YNbN2 (I41/amd)
functional: r²SCAN
mass density: 7.05 g/cm³
energy above the convex hull of competing phases: 184 meV per atom
cohesive energy (E_coh): 6.50 eV per atom
N(EF): 0.34 per eV per atom

CsHoCoSe3 (Cmcm)
functional: r2SCAN+rVV10
mass density: 5.66 g/cm³
energy above the convex hull of competing phases: -16 meV per atom

SnOF2 (C2/c)
functional: r²SCAN
mass density: 5.27 g/cm³
energy above the convex hull of competing phases: 44 meV per atom
cohesive energy (E_coh): 4.26 eV per atom
lab value: SnOF2 (cubic): density = 4.77 g/cm³

Na3Se4 (P1)
functional: r2SCAN+rVV10
mass density: 3.61 g/cm³
energy above the convex hull of competing phases: 29 meV per atom
cohesive energy (E_coh): 2.86 eV per atom